Calculated properties

rev-vdW-DF2 gives the hydrogen atom adsorbed on the (10-11) surface of ruthenium (weakest-bound of 7 H_ads per cell (10.6 nm⁻²), lowest-energy site, the rest coadsorbed) a vibrational frequency of H in the fixed host (lowest of three modes) of 651 cm⁻¹, a vibrational frequency of H in the fixed host (middle of three modes) of 782 cm⁻¹ and a vibrational frequency of H in the fixed host (highest of three modes) of 1185 cm⁻¹.
rev-vdW-DF2 predicts that atomic H on the Sc-terminated ScSi(010) surface (axes c < a < b, the most weakly bound atom of an adsorbed layer of 10.3 H atoms/nm² (6 per cell), with the others left on the surface, most stable site) has a vibrational frequency of H in the fixed host (lowest of three modes) of 762 cm⁻¹, a vibrational frequency of H in the fixed host (middle of three modes) of 1004 cm⁻¹ and a vibrational frequency of H in the fixed host (highest of three modes) of 1076 cm⁻¹.
rev-vdW-DF2 predicts that the saddle point for H migration into the Mo(100) surface (θ_H = 15.1 nm⁻² (12 atoms/cell), least-bound adatom between its lowest on-surface minimum and its lowest subsurface minimum at depth ≤ 2.15 Å, rest of the adlayer still adsorbed) has a vibrational frequency of H in the fixed host (lower of two modes across the path) of 1680 cm⁻¹ and a vibrational frequency of H in the fixed host (higher of two modes across the path) of 1853 cm⁻¹.